DFT results

DFT-r2SCAN gives the (10-11) face of TlAgO₂ (R-3m, No. 166) (a half-occupied layer of Ag termination above O) an outer atoms move out from slab middle (Ag) of -1.25 Å.
DFT-r2SCAN predicts that the (100) face of CaMgNi₄ (F-43m, No. 216) (a half-occupied layer of Ca termination above 2 Ni) has a work function of 2.90 eV.
DFT-r2SCAN gives the (100) face of rubidium fluoroberyllate (Pnma, No. 62) (Rb termination above F, from the bulk band edges) an electron affinity of -0.63 eV.
DFT-HSE06 gives the (112) face of TiSn₄O₁₀ (P-1, No. 2) (5 O termination above Ti₂Sn₈O₁₀, from the bulk band edges) an electron affinity of 4.97 eV.